Simulation summary

Formula & Space group & Method & Result \\
\hline
RbBi(SCN)$_4$ & P2$_1$2$_1$2, #18 & r2SCAN & per-atom electron population of the occupied C(2p) states 2.1; occupied C 2p band centre relative to the VBM -3.95 eV; per-atom electron population of the occupied N(2p) states 3.8; occupied N 2p band centre relative to the VBM -3.33 eV; per-atom electron population of the occupied S(3p) states 4.2; occupied S 3p band centre relative to the VBM -1.89 eV \\
UMnAl$_2$ & Cmcm, #63 & r2SCAN & per-atom electron population of the occupied Al(3p) states 2.0; Al 3p-band center vs. E$_F$ (occupied states) -3.09 eV \\